DFT results

Q: What does r²SCAN give for MgCdSSe (P3m1) (+3% biaxial strain in the (0001) plane)?
A: The unit cell dimension a is 4.313 angstrom, the c-axis length is 19.81 angstrom, the calculated density is 3.867 g cm⁻³, the mean NN distance is 2.576 angstrom, the shortest Mg nearest-neighbour distance is 2.555 angstrom and the longest Mg–neighbour distance in the first coordination sphere is 2.598 angstrom.

Q: What does rSCAN give for GaNaSi (P63/mmc)?
A: The calculated lowest direct bandgap is 0.739 eV.

Q: What does HSE give for MnP-type NiSi (Pnma) (+2% uniaxial strain along [100], other dimensions held)?
A: The lowest zone-center optical phonon frequency (negative if imaginary) is 155.9 cm^-1.

Q: What does SevenNet-0 (machine-learned potential) give for Ni10PtFe (C2/m)?
A: The lowest zone-center optical phonon frequency (negative if imaginary) is 91.21 cm^-1.

Task: estimate the MS2 result for Cs3TlF4 (R3m) (+2% biaxial strain in the (0001) plane, other dimensions held).
Answer: calculated lowest direct bandgap 4.702 eV

Task: estimate the HSE result for AlHg3La (I4mm) (biaxially strained by +1% in the (001) plane).
Answer: density of states within about 0.2 eV of the Fermi energy 0.335 states/eV per atom

Task: estimate the MACE-MPA-0 (machine-learned potential) result for Pd3La2 (Immm).
Answer: incompressibility 62 GPa

Task: estimate the LDA result for Mn2ScSi2 (I4/mmm) (at the lattice parameters of ErMn2Si2).
Answer: net magnetic moment μ 0.66 μB per atom